DFT results

Pb2Cs3P7O21 (space group P-1, No. 2) by DFT (r2SCAN) → Bader volume averaged over Cs sites 36.6 Å³, Bader volume averaged over Pb sites 22.2 Å³, Bader volume averaged over P sites 3.0 Å³, Bader volume averaged over O sites 17.3 Å³
NpCeK2N4 (space group P2/m, No. 10) by DFT (r2SCAN) → Bader volume averaged over K sites 19.9 Å³, Bader volume averaged over Ce sites 17.5 Å³, Bader volume averaged over Np sites 16.0 Å³, Bader volume averaged over N sites 16.3 Å³
nickel(III) sulfate (space group R-3, No. 148) by r2SCAN+U → Bader volume averaged over Ni sites 8.1 Å³, Bader volume averaged over S sites 3.4 Å³, Bader volume averaged over O sites 14.6 Å³
Pt5Sr2B4 (space group C2/m, No. 12) by DFT (r2SCAN) → Bader volume averaged over Sr sites 17.5 Å³, Bader volume averaged over Pt sites 20.4 Å³, Bader volume averaged over B sites 8.3 Å³
Pt5Ni (space group P4/mmm, No. 123) by DFT (r2SCAN) → Bader volume averaged over Ni sites 9.6 Å³, Bader volume averaged over Pt sites 15.6 Å³
Mg2Cd3Se5 (space group I-4m2) by r2SCAN+rVV10 → Bader volume averaged over Mg sites 6.8 Å³, Bader volume averaged over Cd sites 22.0 Å³, Bader volume averaged over Se sites 38.9 Å³
ThBa3F10 (space group Cmcm, No. 63) by DFT (r2SCAN) → Bader volume averaged over Ba sites 24.1 Å³, Bader volume averaged over Th sites 16.4 Å³, Bader volume averaged over F sites 15.1 Å³
RuSrSi (space group P4/nmm, No. 129) by DFT (r2SCAN) → Bader volume averaged over Sr sites 25.8 Å³, Bader volume averaged over Ru sites 20.9 Å³, Bader volume averaged over Si sites 29.9 Å³
CsHg2MnCl8 (space group P-1) by r2SCAN+U+rVV10 → Bader volume averaged over Cs sites 38.5 Å³, Bader volume averaged over Hg sites 24.8 Å³, Bader volume averaged over Mn sites 9.7 Å³, Bader volume averaged over Cl sites 29.7 Å³
Cr8Ta3Ti (space group P3m1, No. 156) by DFT (r2SCAN) → Bader volume averaged over Ti sites 10.0 Å³, Bader volume averaged over Ta sites 15.6 Å³, Bader volume averaged over Cr sites 13.2 Å³
Al9Co2Mg (space group P6/mmm, No. 191) by DFT (r2SCAN) → Bader volume averaged over Mg sites 12.9 Å³, Bader volume averaged over Co sites 32.9 Å³, Bader volume averaged over Al sites 13.4 Å³
BaGeP (space group Pmma, No. 51) by r2SCAN+rVV10 → Bader volume averaged over Ba sites 27.2 Å³, Bader volume averaged over Ge sites 26.6 Å³, Bader volume averaged over P sites 30.6 Å³
Al5Pd6Sc (space group Cmmm, No. 65) by DFT (r2SCAN) → Bader volume averaged over Sc sites 9.7 Å³, Bader volume averaged over Pd sites 21.8 Å³, Bader volume averaged over Al sites 7.5 Å³
Al3Cu2PdY3 (space group P-62m, No. 189) by DFT (r2SCAN) → Bader volume averaged over Y sites 16.1 Å³, Bader volume averaged over Pd sites 30.6 Å³, Bader volume averaged over Cu sites 24.2 Å³, Bader volume averaged over Al sites 15.9 Å³
PtFrSb (space group P21/c, No. 14) by r2SCAN+rVV10 → Bader volume averaged over Fr sites 41.4 Å³, Bader volume averaged over Pt sites 29.9 Å³, Bader volume averaged over Sb sites 33.4 Å³
AlPt5Pd2 (space group I4/mmm, No. 139) by DFT (r2SCAN) → Bader volume averaged over Pd sites 14.3 Å³, Bader volume averaged over Pt sites 17.2 Å³, Bader volume averaged over Al sites 4.8 Å³
ZnNa2AsH (space group P21/m, No. 11) by DFT (r2SCAN) → Bader volume averaged over Na sites 10.1 Å³, Bader volume averaged over Zn sites 15.9 Å³, Bader volume averaged over As sites 38.6 Å³, Bader volume averaged over H sites 15.6 Å³
NiTaGe (space group P4/nmm, No. 129) by DFT (r2SCAN) → Bader volume averaged over Ta sites 15.3 Å³, Bader volume averaged over Ni sites 11.4 Å³, Bader volume averaged over Ge sites 15.6 Å³
ordered Ba0.5Ca0.5ZnIn (space group P-3m1, No. 164) by DFT (r2SCAN) → Bader volume averaged over Ba sites 31.3 Å³, Bader volume averaged over Ca sites 14.2 Å³, Bader volume averaged over Zn sites 25.3 Å³, Bader volume averaged over In sites 33.8 Å³
Zr2NiTe4 (space group Cm, No. 8) by r2SCAN+rVV10 → Bader volume averaged over Ni sites 14.6 Å³, Bader volume averaged over Zr sites 15.1 Å³, Bader volume averaged over Te sites 34.3 Å³
Zn4NbZr (space group F-43m, No. 216) by DFT (r2SCAN) → Bader volume averaged over Zr sites 15.4 Å³, Bader volume averaged over Nb sites 18.5 Å³, Bader volume averaged over Zn sites 15.0 Å³
Pd4YLa (space group Cmcm, No. 63) by DFT (r2SCAN) → Bader volume averaged over La sites 19.2 Å³, Bader volume averaged over Y sites 16.5 Å³, Bader volume averaged over Pd sites 21.5 Å³
ZrCuKF7 (space group Cmcm, No. 63) by r2SCAN+U → Bader volume averaged over K sites 19.4 Å³, Bader volume averaged over Cu sites 9.4 Å³, Bader volume averaged over Zr sites 9.3 Å³, Bader volume averaged over F sites 13.6 Å³
C10H12ClNO (space group P-1, No. 2) by r2SCAN+rVV10 → Bader volume averaged over C sites 9.6 Å³, Bader volume averaged over H sites 6.1 Å³, Bader volume averaged over O sites 16.0 Å³, Bader volume averaged over N sites 13.3 Å³, Bader volume averaged over Cl sites 31.2 Å³
PdMg3Y (space group P21/m, No. 11) by DFT (r2SCAN) → Bader volume averaged over Y sites 18.6 Å³, Bader volume averaged over Mg sites 15.7 Å³, Bader volume averaged over Pd sites 45.8 Å³
Ge3As2Se6 (space group R-3m, No. 166) by r2SCAN+rVV10 → Bader volume averaged over Ge sites 17.3 Å³, Bader volume averaged over As sites 18.2 Å³, Bader volume averaged over Se sites 26.4 Å³
Ta14NbSn (space group Cmmm) by DFT (r2SCAN) → Bader volume averaged over Ta sites 18.0 Å³, Bader volume averaged over Nb sites 17.0 Å³, Bader volume averaged over Sn sites 21.8 Å³
Ir5Fe2Mn (space group Pbam, No. 55) by DFT (r2SCAN) → Bader volume averaged over Mn sites 9.5 Å³, Bader volume averaged over Fe sites 9.4 Å³, Bader volume averaged over Ir sites 16.2 Å³
Pt (space group Fm-3m) by DFT (r2SCAN) → Bader volume averaged over Pt sites 15.3 Å³
YIr6Si4 (space group P-6m2) by DFT (r2SCAN) → Bader volume averaged over Y sites 13.7 Å³, Bader volume averaged over Ir sites 18.7 Å³, Bader volume averaged over Si sites 8.9 Å³
Cd2Na2F7 (space group Cmmm, No. 65) by DFT (r2SCAN) → Bader volume averaged over Na sites 8.8 Å³, Bader volume averaged over Cd sites 13.6 Å³, Bader volume averaged over F sites 15.2 Å³
CaSr3As2N (space group Immm, No. 71) by r2SCAN+rVV10 → Bader volume averaged over Sr sites 20.1 Å³, Bader volume averaged over Ca sites 13.7 Å³, Bader volume averaged over As sites 46.2 Å³, Bader volume averaged over N sites 17.9 Å³